Calculated properties

amorphous InGaZnO4 (a-InGaZnO4), O atom (bonded to 2 Ga and 1 Zn; 3.90 Å from the defect) at interstitial H (charge -1; as H on metal; nearest metals Zn at 1.8 Å, In at 2.0 Å, Ga at 2.8 Å, Ga at 3.1 Å and In at 3.2 Å) by HSE06 on r2SCAN geometries (remark: such values missed their lab check; a learned potential made the glass; usually not the lowest form at this charge) => C_Q (e²qQ/h) of ¹⁷O 6.13 MHz
non-crystalline In–Ga–Zn oxide with [In]:[Ga]:[Zn] = 2:1:1, O atom (bonded to 2 In and 2 Zn at 1.98 to 2.31 Å), sample 4, generated by quenching, no defect introduced by LAK on r2SCAN geometries (remark: such values missed their lab check; a learned potential made the glass; the sign means little, as η is near 1) => C_Q (e²qQ/h) of ¹⁷O 1.21 MHz